formula, space group, method, result
SrWS4, No. 88, PBE0+SOC, "elastic stiffness c33 37.52 GPa; elastic stiffness c44 9.28 GPa; Poisson's ratio (Voigt–Reuss–Hill average) 0.358; polycrystalline longitudinal sound velocity 3.346 km s⁻¹; speed of sound (shear waves, polycrystal) 1.573 km s⁻¹; θD^el 176.7 K"
Hf4AsN2S, P-6m2, PBEsol, "elastic stiffness c33 335.6 GPa; elastic stiffness c44 153.3 GPa; Poisson's ratio (Voigt–Reuss–Hill average) 0.265; polycrystalline longitudinal sound velocity 5.299 km s⁻¹; speed of sound (shear waves, polycrystal) 2.997 km s⁻¹; θD^el 407.5 K"
Sc3Pt2Mg, P4/mmm, PBEsol, elastic stiffness c33 98.50 GPa; elastic stiffness c44 53.03 GPa; orientationally averaged unscreened plasma frequency 4.406 eV; free-carrier plasma energy in the ab plane 5.092 eV; intraband plasma frequency ωp (E ∥ c) 2.528 eV; orientation-averaged ρλ product 13.00 10⁻¹⁶ Ω m²
Y3AgGa2, No. 123, PBEsol, "elastic stiffness c33 92.62 GPa; elastic stiffness c44 48.46 GPa; Poisson's ratio (Voigt–Reuss–Hill average) 0.310; polycrystalline longitudinal sound velocity 4.249 km s⁻¹; speed of sound (shear waves, polycrystal) 2.229 km s⁻¹; θD^el 263.8 K"
Ti4RhIn, No. 123, PBEsol, "elastic stiffness c33 138.8 GPa; elastic stiffness c44 97.95 GPa; Poisson's ratio (Voigt–Reuss–Hill average) 0.300; polycrystalline longitudinal sound velocity 5.624 km s⁻¹; speed of sound (shear waves, polycrystal) 3.007 km s⁻¹; θD^el 392.9 K"
La2CuGaSb, P4/mmm, PBEsol, "elastic stiffness c33 180.2 GPa; elastic stiffness c44 12.29 GPa; Poisson's ratio (Voigt–Reuss–Hill average) 0.353; polycrystalline longitudinal sound velocity 3.599 km s⁻¹; speed of sound (shear waves, polycrystal) 1.715 km s⁻¹; θD^el 191.7 K"
Ba2CaRuS6, No. 87, r²SCAN, "elastic stiffness c33 104.5 GPa; elastic stiffness c44 18.14 GPa; Poisson's ratio (Voigt–Reuss–Hill average) 0.303; polycrystalline longitudinal sound velocity 4.920 km s⁻¹; speed of sound (shear waves, polycrystal) 2.616 km s⁻¹; θD^el 301.6 K"
ZnMoN2, No. 194, PBEsol, "elastic stiffness c33 481.4 GPa; elastic stiffness c44 61.21 GPa; Poisson's ratio (Voigt–Reuss–Hill average) 0.319; polycrystalline longitudinal sound velocity 7.258 km s⁻¹; speed of sound (shear waves, polycrystal) 3.743 km s⁻¹; θD^el 586.3 K"
NaGaPH, P3m1, PBEsol, "elastic stiffness c33 39.26 GPa; elastic stiffness c44 20.39 GPa; Poisson's ratio (Voigt–Reuss–Hill average) 0.215; polycrystalline longitudinal sound velocity 5.013 km s⁻¹; speed of sound (shear waves, polycrystal) 3.020 km s⁻¹; θD^el 386.2 K"
Nb4S5Se3, P3m1, r2SCAN+D3(BJ), elastic stiffness c33 50.31 GPa; elastic stiffness c44 6.26 GPa; Poisson's ratio (Voigt–Reuss–Hill average) 0.301
RbAlSi, P63/mmc, PBEsol, "elastic stiffness c33 45.47 GPa; elastic stiffness c44 12.77 GPa; Poisson's ratio (Voigt–Reuss–Hill average) 0.219; polycrystalline longitudinal sound velocity 4.951 km s⁻¹; speed of sound (shear waves, polycrystal) 2.969 km s⁻¹; θD^el 316.0 K"
BiSbSSe2, No. 156, LDA, elastic stiffness c33 46.63 GPa; elastic stiffness c44 8.21 GPa; Poisson's ratio (Voigt–Reuss–Hill average) 0.314
LaScNi2Sn2, No. 164, PBEsol, elastic stiffness c33 135.2 GPa; elastic stiffness c44 49.57 GPa; orientationally averaged unscreened plasma frequency 3.551 eV; free-carrier plasma energy in the ab plane 3.641 eV; intraband plasma frequency ωp (E ∥ c) 3.364 eV; orientation-averaged ρλ product 18.94 10⁻¹⁶ Ω m²
Ir2ZnGe, No. 123, HSE06, "elastic stiffness c33 290.8 GPa; elastic stiffness c44 39.57 GPa; Poisson's ratio (Voigt–Reuss–Hill average) 0.399; polycrystalline longitudinal sound velocity 4.410 km s⁻¹; speed of sound (shear waves, polycrystal) 1.811 km s⁻¹; θD^el 254.4 K"
YPdAl5, No. 123, PBEsol, "elastic stiffness c33 195.5 GPa; elastic stiffness c44 58.23 GPa; Poisson's ratio (Voigt–Reuss–Hill average) 0.229; polycrystalline longitudinal sound velocity 6.437 km s⁻¹; speed of sound (shear waves, polycrystal) 3.817 km s⁻¹; θD^el 480.5 K"
T2-MgAl2C2, -, PBEsol, "elastic stiffness c33 229.5 GPa; elastic stiffness c44 89.89 GPa; Poisson's ratio (Voigt–Reuss–Hill average) 0.221; polycrystalline longitudinal sound velocity 9.441 km s⁻¹; speed of sound (shear waves, polycrystal) 5.648 km s⁻¹; θD^el 827.0 K"
Ta5TiCN5, No. 156, PBEsol, "elastic stiffness c33 836.0 GPa; elastic stiffness c44 190.2 GPa; Poisson's ratio (Voigt–Reuss–Hill average) 0.227; polycrystalline longitudinal sound velocity 6.820 km s⁻¹; speed of sound (shear waves, polycrystal) 4.052 km s⁻¹; θD^el 608.8 K"
Ti2NbTe2, I4/mmm, r2SCAN+D3(BJ), elastic stiffness c33 64.20 GPa; elastic stiffness c44 21.29 GPa; Poisson's ratio (Voigt–Reuss–Hill average) 0.242
Mg2Hf2Zr, No. 139, PBEsol, "elastic stiffness c33 83.30 GPa; elastic stiffness c44 65.75 GPa; Poisson's ratio (Voigt–Reuss–Hill average) 0.253; polycrystalline longitudinal sound velocity 4.099 km s⁻¹; speed of sound (shear waves, polycrystal) 2.357 km s⁻¹; θD^el 279.1 K"
Nb2AgC, No. 194, HSE06, "elastic stiffness c33 241.8 GPa; elastic stiffness c44 29.50 GPa; Poisson's ratio (Voigt–Reuss–Hill average) 0.333; polycrystalline longitudinal sound velocity 5.319 km s⁻¹; speed of sound (shear waves, polycrystal) 2.660 km s⁻¹; θD^el 359.3 K"
SnZnSe2, No. 186, rVV10, elastic stiffness c33 57.50 GPa; elastic stiffness c44 8.91 GPa; Poisson's ratio (Voigt–Reuss–Hill average) 0.332
TiPt4Al3, No. 139, N12, "elastic stiffness c33 348.7 GPa; elastic stiffness c44 60.01 GPa; Poisson's ratio (Voigt–Reuss–Hill average) 0.385; polycrystalline longitudinal sound velocity 4.496 km s⁻¹; speed of sound (shear waves, polycrystal) 1.942 km s⁻¹; θD^el 267.2 K"
ZrCoAl5, P4/mmm, PBEsol, "elastic stiffness c33 252.3 GPa; elastic stiffness c44 73.80 GPa; Poisson's ratio (Voigt–Reuss–Hill average) 0.220; polycrystalline longitudinal sound velocity 7.321 km s⁻¹; speed of sound (shear waves, polycrystal) 4.389 km s⁻¹; θD^el 576.0 K"
BaZn2Al2, P4/mmm, PBEsol, elastic stiffness c33 96.45 GPa; elastic stiffness c44 53.64 GPa; orientationally averaged unscreened plasma frequency 5.095 eV; free-carrier plasma energy in the ab plane 5.456 eV; intraband plasma frequency ωp (E ∥ c) 4.282 eV; orientation-averaged ρλ product 14.62 10⁻¹⁶ Ω m²